Calculated properties

| formula | symmetry | system | method | result |
|---|---|---|---|---|
| β-Al2O5Ti | Cmcm | - | HSE06 | theoretical band gap 4.75 eV |
| Nb3Rh | Pm-3n | (211) surface, slab: large | BEEF-vdW, on RPBE's structures | adsorption energy of H by BEEF-vdW -0.90 eV |
| orthorhombic BaSi2 | Pnma | - | r2SCAN | electronic permittivity by r2SCAN 10.51 |
| AsSe2 | C2 | - | r2SCAN+rVV10 | density 4.83 g/cm³; energy above competing phases 14 meV/atom; cohesive energy 2.92 eV/atom |
| Ge3Na2P3 | C2/m | - | HSE06 | theoretical least direct gap 2.07 eV; theoretical band gap with spin-orbit coupling 1.71 eV |
| HfN2Ti2 (011) surface | Immm | - | RPA, on RPBE's structures | adsorption energy of CO in the RPA -2.10 eV |
| Ca12MnO32V7 | P1 | - | HSE06 | theoretical band gap 3.90 eV |
| Ge4Na15 (110) surface | I-43d | - | RPBE | adsorption energy of whole NH3 in RPBE -0.47 eV |
| ordered Mg0.25Zn0.75Te (103) surface | I-42m | - | r2SCAN+rVV10 | surface energy 0.60 J/m2 |
| CsHgTe | C2/m | - | r2SCAN | net moment 0.00 μB/atom |
| AsBa4OSb | I4mm | - | HSE06 | theoretical band gap 1.20 eV |
| BaPo | Fm-3m | - | HSE06 | volume 46.4 Å³/atom |